Calculated properties

Crystal & Symmetry & Case & Functional & ΔH$_f$ [eV/atom] & lab value \\
\hline
Hf$_2$HgN (hafnium mercury nitride) & Cmcm & - & DFT (LDA) & -1.2 & - \\
CaWO$_4$ (calcium tungsten oxide) & P2/c & - & r²SCAN+U & -2.8 & CaWO4 (I41/a): formation enthalpy = -392.5 kcal/mol (298 K) \\
intermetallic FeIr$_8$ & I4/mmm & - & DFT (r2SCAN) & 0.0 & - \\
HfSeI & P4$_2$/mmc & - & r²SCAN+rVV10 & -1.3 & - \\
CuGe$_2$As$_3$ & Cc & - & DFT (r2SCAN) & -0.1 & - \\
Ti$_{32}$N$_{33}$ (titanium nitride) & P$\bar{4}$3m & without spin polarization & DFT (r2SCAN) & -1.8 & - \\
SrCu$_2$GeS$_4$ & P3$_1$21 & - & hybrid DFT (HSE06) & -0.9 & - \\
RbTlS$_4$ (rubidium thallium sulfide) & P1 & - & r²SCAN+rVV10 & -0.5 & - \\